{"formula": "amorphous indium zinc oxide (In:Zn = 1:1 in atomic ratio) with interstitial oxygen", "case": "at a site where it rests at charge 0 as a peroxide ion, with O bonded to Zn at 1.99 Å, In at 2.13 Å, Zn at 2.46 Å, and O bonded to Zn at 1.94 Å, In at 2.42 Å, Fermi level at the conduction band minimum, against ½O2", "xc": "DD-PBE0", "remark": "a learned potential made the glass; not checked against measurements, and a related check on crystals missed; a single hole may be bound too weakly; one site in one model; a lower form of another sort isn't counted", "formation energy in charge state -1 [eV]": 0.19}
{"formula": "near-interface N_O in an a-HfO2/a-In3GaZn2O8 stack", "case": "0.5 Å into the amorphous HfO2 from interface 1, at a site bonded to 2 Hf + 1 In + 1 Zn, Fermi level at the VBM of amorphous In3GaZn2O8, against N2 molecules and O2 molecules", "xc": "HSE06", "remark": "one site in one model; includes a wider rearrangement of the stack; not converged with the cell's size; not checked against measurements", "defect formation energy in charge state +5 [eV]": -2.07, "defect formation energy in charge state +4 [eV]": -0.93, "defect formation energy in charge state +3 [eV]": 1.24}